First-principles data

MACE-MPA-0 (machine-learned potential) gives Hf2Ta3N5 (R-3m, no. 166) an E_form of -1.30 eV per atom.